[r2SCAN+rVV10 with HSE06 band edges] tetragonal TbPO4(110)/hexagonal ZnO(11-20) heterostructure (remark: 4f levels left out): ΔE_v (TbPO4 relative to ZnO) = -1.50 eV, ΔE_c (TbPO4 relative to ZnO) = 3.89 eV
[r2SCAN+rVV10] MoSeS/In2Se3-tet bilayer: adhesion energy = 14.7 meV/Å², interlayer distance d = 3.41 angstrom, interface dipole energy = 0.0565 eV
[r2SCAN+rVV10 with HSE06 band edges] I41/a SrZnF4(001) on P42/nmc ZrO2(100): ΔE_v (SrZnF4 relative to ZrO2) = -2.85 eV, ΔE_c (SrZnF4 relative to ZrO2) = -0.887 eV
[r2SCAN+rVV10] tetragonal NbTe4(100) with a rhombohedral PdCoO2(0001) overlayer: work per unit area to separate the interface into two free surfaces = 2.46 J/m², d_min (film–substrate) = 2.42 angstrom, work function of PdCoO2 minus that of NbTe4 = -0.319 eV
[r2SCAN meta-GGA] Ti3Ta on amorphous ZrO2 (remark: a learned potential made the glass; this method failed a lab check: effective work function on HfO₂): metal gate effective work function = 3.77 eV
[r2SCAN+rVV10] tetragonal CdSnP2(110) with a face-centered cubic Au(110) overlayer: d_min (film–substrate) = 2.34 angstrom, interface dipole potential = 0.215 eV
[r2SCAN+rVV10] Cu2SnTe3 (Imm2), (100) surface: vacuum work function = 5.1 eV
[r2SCAN+rVV10] C2/c Bi2Se3O10(100) on I-4 Cu2ZnSnS4(001): work per unit area to separate the interface into two free surfaces = 0.461 J/m², d_min (film–substrate) = 2.39 angstrom, interface dipole potential = 0.348 eV